Simulation summary

Crystal, Symmetry, Case, Method, Remark, Result
Ag, Im-3m, -, optB88-vdW, -, DOS within ~0.2 eV of EF 0.277 states/eV per atom; mean Fermi speed 14.23 10⁵ m/s; energy relative to fcc 15.97 meV per atom
TiWSe5, I4mm, using the HfWSe5 cell parameters, DFT-PBE, -, DOS within ~0.2 eV of EF 0.685 states/eV per atom
CoPtAl2, P4/mmm, P = 6 GPa, DFT-PBE, -, DOS within ~0.2 eV of EF 0.352 states/eV per atom; mean Fermi speed 6.211 10⁵ m/s; near-EF spin polarization 20.41 %; maximum site-projected spin moment 0.721 μB
Fe3MnPt3Ni, P2/m, -, revTPSS, -, DOS within ~0.2 eV of EF 0.631 states/eV per atom; near-EF spin polarization -30.44 %; maximum site-projected spin moment 3.475 μB
WSnSe4, -, sheet, DFT-PBE, -, DOS within ~0.2 eV of EF 0.429 states/eV per atom
IrAgCdSn, P21, -1.6% (100) biaxial strain, revPBE, -, DOS within ~0.2 eV of EF 0.259 states/eV per atom
Pb2TiTaO6, P4/mmm, -, SCAN, -, DOS within ~0.2 eV of EF 0.314 states/eV per atom
RhCo, Pm-3m, -, DFT-r2SCAN, -, DOS within ~0.2 eV of EF 0.665 states/eV per atom; mean Fermi speed 5.142 10⁵ m/s; near-EF spin polarization -75.18 %; maximum site-projected spin moment 2.279 μB; energy difference ΔE with respect to the P-3m1 phase -71.14 meV per atom
TiNbSi4, Amm2, -, MS2, -, DOS within ~0.2 eV of EF 0.399 states/eV per atom
GeSi6C, Pm, under uniaxial strain of +0.8% in the [010] direction, GFN1-xTB (tight binding), -, "DOS within ~0.2 eV of EF 0.063 states/eV per atom; strain energy 0.387 meV per atom; σ (uniaxial, tension positive) 1.002 GPa"
TaAs, P63/mmc, -, WC, -, DOS within ~0.2 eV of EF 0.300 states/eV per atom; mean Fermi speed 3.545 10⁵ m/s; energy difference ΔE with respect to the I41md phase 78.64 meV per atom
ZrTiN2, P4/mmm, +0.75% (100) biaxial strain, vdW-DF2, -, DOS within ~0.2 eV of EF 0.436 states/eV per atom; mean Fermi speed 6.908 10⁵ m/s
Bi2Cd, I4/mmm, using the Bi2Pd cell parameters, PBE+D3(BJ), -, DOS within ~0.2 eV of EF 0.458 states/eV per atom; mean Fermi speed 10.67 10⁵ m/s
NbSnS3Se, P3m1, using the VSnS3Se cell parameters, PBE+D3(BJ), -, DOS within ~0.2 eV of EF 0.407 states/eV per atom
SnSi7, P3m1, using the GeSi7 cell parameters, DFT (LDA), -, DOS within ~0.2 eV of EF 0.108 states/eV per atom
Fe5Ni, C2/m, under uniaxial strain of +2.4% in the [010] direction, DFT-PBE, -, DOS within ~0.2 eV of EF 0.822 states/eV per atom; near-EF spin polarization -43.97 %; maximum site-projected spin moment 2.596 μB
anti-CdI2-type Ti2O, -, P = 6 GPa, DFT-PBE, -, DOS within ~0.2 eV of EF 0.352 states/eV per atom; mean Fermi speed 3.852 10⁵ m/s
Li2FeTe2, P-4m2, -, DFT-PBE, not the ground state; doubtful, DOS within ~0.2 eV of EF 0.764 states/eV per atom; maximum site-projected spin moment 3.177 μB
ZrTiSi4, F222, "+2.25% shear, axes [010] and [100]", vdW-DF2, -, DOS within ~0.2 eV of EF 0.396 states/eV per atom; strain energy 1.993 meV per atom; tangential stress 1.702 GPa
TiWO5, Amm2, +1.2% (001) biaxial strain, DFT-r2SCAN, doubtful, DOS within ~0.2 eV of EF 0.053 states/eV per atom
YCl, R-3m, -, DFT (LDA), -, DOS within ~0.2 eV of EF 1.767 states/eV per atom; mean Fermi speed 0.895 10⁵ m/s
TiMoGe2Si2, F222, -, AM05, -, DOS within ~0.2 eV of EF 0.445 states/eV per atom
AgGeN, P63mc, -, SCAN, -, DOS within ~0.2 eV of EF 0.041 states/eV per atom
CSi7, P3m1, -, SCAN, -, DOS within ~0.2 eV of EF 0.078 states/eV per atom